amorphous-phase InGaZnO4, O atom (bonded to 2 In and 1 Ga; to 2 In, 1 Ga and 1 Zn without the defect; 3.15 Å from the defect) at an O vacancy (charge 0; the missing O was bonded to 2 Ga and 1 Zn; nearest metals Ga at 1.4 Å, Ga at 1.5 Å, Zn at 2.8 Å, In at 2.9 Å and In at 3.4 Å) by HSE06 on r2SCAN geometries (remark: such values missed their lab check; a learned potential made the glass; includes a lasting rearrangement of the glass) => ¹⁷O C_Q 5.48 MHz